Computed values

monoclinic K1 La1 O3 Pd1(1 0 0) (C2/m) (d_slab = 13.0 Å) was studied in PBE, where its valence band maximum below the vacuum level equals 2.89 eV.
Within PBE, trigonal Pt1 Sn3 Te8(101̄0) (P3̄m1) (d_slab = 11.1 Å) is found to have a vacuum work function of 4.89 eV.
Cobalt on the iron site (CoFe) in tetragonal Fe1 Li1 P1 (P4/nmm) (1 in every 8 substituted) was studied in PET-OMat-S (machine-learned potential), where its substitution energy E_sub equals -0.27 eV.
A neutral Hf vacancy in HfZrO4 (P-4m2) (24-atom cell) was studied in PBEsol, where its average outward breathing displacement of the defect's nearest neighbours equals 0.063 angstrom and its maximum change in position of a host atom equals 0.260 angstrom.
Within PBEsol, tetragonal Ge1 O4 Si1(1 0 0) (P4̄2₁m) (d_slab = 4.3 Å) is found to have a valence band maximum below the vacuum level of 8.67 eV.
Within SevenNet-0 (machine-learned potential), a neutral Al vacancy in LaYAl2O6 (R32) (40-atom cell, from the pure elements) is found to have an energy of formation of 11.09 eV.
cubic Li1 Mg2 Pt1(1 1 0) (Fm3̄m) (d_slab = 6.8 Å) was studied in PBE, where its calculated band gap equals 0.00 eV.
Within r2SCAN, CoNi2Si6 (Immm) is found to have a unit-cell edge length a of 3.780 angstrom, a b of 5.334 angstrom, a c lattice constant of 11.34 angstrom, a calculated density of 5.009 g/cm3, a mean nearest-neighbour distance of 2.301 angstrom and an average distance from Ni to its 8 nearest neighbors of 2.320 angstrom.
Within PBE, the (100) surface of rutile TiO2 (P42/mnm) (9.3 Å film) is found to have a mean nearest-neighbour distance of 1.856 angstrom, a slab thickness between the outermost nuclei of 8.915 angstrom and a shortest interatomic distance of 1.837 angstrom.
Within MS2, a neutral P vacancy (site 2 of 2) in Ga3AlP2As2 (R3m) (32-atom cell, from the pure elements) (remark: doubtful: it includes the strain energy of another functional's geometry) is found to have an energy of formation of 3.53 eV.
Within rev-vdW-DF2, a sheet of orthorhombic Ge2 S1 Se1 (Pmc2₁) (4-layer slab) is found to have a cleavage energy of 0.52 J/m^2.
Within MACE-MPA-0 (machine-learned potential), tetragonal Ge2 Si6 Ta2 V1 W1 (I4mm) is found to have a mean atomic volume of 14.3 Å3/atom.